r²SCAN+rVV10 gives the reaction HfCp2Cl2 → Hf(C5H5)2Cl* + Cl* (HfCp2Cl2 = dichlorobis(cyclopentadienyl)hafnium) at a full inhibitor layer of bis(dimethylamino)dimethylsilane (bound by SiMe2(NMe2)2 → SiC4H12N* + C2H6N*; 1.3 per nm²) on W (110), bare (in-plane cell area 1.48 nm²) (remark: not checked against measurements; its electronic state is in doubt; the inhibitors move aside, over an unknown barrier) a transition-state energy relative to the separated reactants of 0.98 eV and an Ea from the adsorbed state of 1.43 eV.
DD-RSH-CAM gives the Au(Hf) defect in ordered Hf0.5Zr0.5O2 [Cmmm] (remark: spin-orbit coupling matters here, and is left out; less sure for a partly filled d or f shell) a transition level ε(+1/-1) measured from the VBM of 2.25 eV, a transition level ε(+1/-1) measured down from the CBM of 4.20 eV, a transition level ε(-1/-2) measured from the VBM of 3.20 eV, a transition level ε(-1/-2) measured down from the CBM of 3.25 eV, a transition level ε(-2/-3) measured from the VBM of 4.10 eV and a transition level ε(-2/-3) measured down from the CBM of 2.35 eV.
vdW-DF2 gives SiH3(NiPr2) adsorbed on θ-TaN(0001), with a full layer of NH in the places of the next N (coverage 1.12 per nm², intact) (remark: not checked against measurements; an idealized termination) an adsorption energy, negative when adsorption is favourable of -0.58 eV.
r²SCAN-D4//ωB97X-D3(BJ) predicts that the gas-phase ion-pair formation e⁻ + Sr(allyl) → Sr⁺ + allyl⁻ + e⁻ (remark: not checked against measurements) has a thermochemical threshold at 0 K of 6.87 eV.